Simulation summary

[r2SCAN+rVV10] shorted FeCAP made of (001)-oriented Pca21 Hf0.5Zr0.5O2 and Mo(110) electrodes, 8 cation planes thick, ordered alloy, bcc Mo strained to fit the film, abrupt single-domain model, polarization counted from cubic fluorite, with Zn in place of all the outermost cations and 1 O removed for each outermost cation at its top interface, polarized away from the top interface (remark: not checked against measurements): out-of-plane polarization in the film's middle as a share of the bulk's = 86 %
[PBEsol on r2SCAN geometries] single interstitial B atom in a-Ti35Al15N50, relaxed from the largest voids, mean over sites (remark: not checked against measurements; a learned potential made the glass; the glass settled further at some sites): solution energy (against bulk B) = 0.44 eV
[r²SCAN] single interstitial In atom in a-Zr2Al2O7, mean over cells' lowest sites (remark: not checked against measurements; a learned potential made the glass; charge or spin leaves the guest in some cells): transition level above valence band (+1/0) = 3.59 eV
[RPBE//rev-vdW-DF2] Al(N(CH3)2)3 + RuCl4 → Al(N(CH3)2)3Cl + RuCl3 (all species adsorbed, RuAl(110), Al/Ru termination) (remark: this method puts whole depositions too far uphill): reaction energy (each species adsorbed separately) = 0.87 eV
[ωB97M-V/C-PCM//B3LYP-D4] the aqueous cleavage of the Si-O bond of SiF2-O in the ring SiF2O(SiH2O)3 (a cluster model of SiO2) by H3PO4, 3 further explicit waters, etchant at 1 mol/L, associative path (remark: this method missed its lab check; a structure keeps a stray imaginary mode): Gibbs energy of the second transition state relative to the separated reactants (H transfer, 25 °C) = 62.9 kJ/mol
[DLPNO-CCSD(T)/CBS//B3LYP-D4 plus ωB97M-V/SMD solvation] Si–N bond-breaking reaction between HF and Si(NH2)3-NH2 (silicon nitride in the cluster approximation) under aqueous conditions, 1 further explicit water, etchant at 1 mol/L, associative path (remark: this method missed its lab check): Gibbs energy of the reactant complex relative to the separated reactants (25 °C) = 7.9 kJ/mol, Gibbs energy of the first transition state relative to the separated reactants (Si-F forms, 25 °C) = 20.8 kJ/mol, Gibbs energy of the first intermediate relative to the separated reactants (adduct, 25 °C) = -48.9 kJ/mol, Gibbs energy of the second intermediate relative to the separated reactants (adduct, 25 °C) = -48.7 kJ/mol, Gibbs energy of the second transition state relative to the separated reactants (Si-N breaks, 25 °C) = -31.4 kJ/mol, Gibbs energy of the product complex relative to the separated reactants (25 °C) = -93.3 kJ/mol
[optB88-vdW//rev-vdW-DF2] surface reaction Ti(CH3)Cl3* + H* → TiCl3* + CH4* on the Al-terminated Al3Ti(110) surface (remark: this method puts whole depositions too far uphill): reaction energy (each species adsorbed separately) = -0.13 eV
[r2SCAN+rVV10//rev-vdW-DF2] adsorbed Si2H6 on iPr-dad-precovered (0.6 nm⁻²) Ni/Si-terminated NiSi(111), 1.54 nm² cell, iPr-dad: 1,4-diisopropyl-1,4-diazabutadiene (remark: the same calculation in rev-vdW-DF2 missed its lab check on clean surfaces; an adsorbed state may be short-lived): adsorption energy (negative if bound) = -0.62 eV
[r2SCAN+rVV10//rev-vdW-DF2] Si2H6* → SiH3SiH2* + H* on the Ni-terminated (100) surface of δ-Ni2Si (b < a < c setting) with 2.9 CH2CHCH2/nm² preadsorbed, 1.05 nm² cell (remark: the same calculation in rev-vdW-DF2 missed its lab check on clean surfaces' barriers; the layer rearranges into a higher form than its reference, and a lower one may exist): energy of the transition state relative to the gas-phase reactant = -2.20 eV, energy of the transition state less that on the clean surface, both relative to the gas = 1.23 eV
[PBEsol ΔSCF on r2SCAN geometries] A-type lanthanum sesquioxide, pair made of hafnium on the lanthanum site and hafnium on the lanthanum site, charge +2, on the O site with 4 La at 2.37 to 2.45 Å, atom: Hf with 6 O at 2.07 to 2.22 Å, part of the defect (remark: such values missed their lab check, which had only other elements; the frozen core may make Hf's shifts 10 to 20% too large): core-level Hf 4f binding-energy shift (relative to Hf on La's site at charge +1) = 0.09 eV
[PBEsol] cobalt metal (space group P63/mmc), step along [-12-10] on the (10-10) surface, unreconstructed, terrace ending in a close pair of planes, one layer high, from the vicinal (20-21) surface with terraces 7.9 Å wide, second lowest-energy edge termination in PBEsol, whose least coordinated atom is Co with 6 neighbours, for the Co atom with 6 neighbours within 2.92 Å: outward displacement from the bulk site (normal to the vicinal surface) = -0.23 Å, mean change in its bond lengths from the bulk = -3.1 %, centre of its occupied d states (relative to the Fermi level) = -1.98 eV, atomic magnetic moment = 1.84 μB
[transition-state theory on r2SCAN+rVV10] (110) surface of GaP, otherwise clean, reaction SH* → S* + H* (decomposition of an adsorbed fragment; the group's H moves to a surface P atom that is three or more bonds from its site, and its S atom bonds to a surface Ga atom that is two bonds from its site) at two bonded surface atoms (Ga-SH and P-H), 1.25 nm² cell (remark: this method missed its lab check on barriers): log10 of the rate constant of crossing the barrier in s⁻¹ (from the start of the path, 400 °C) = 6.5, log10 of the rate constant of crossing the barrier in s⁻¹ (from the start of the path, 550 °C) = 7.5, log10 of the rate constant of crossing the barrier in s⁻¹ (from the start of the path, 700 °C) = 8.1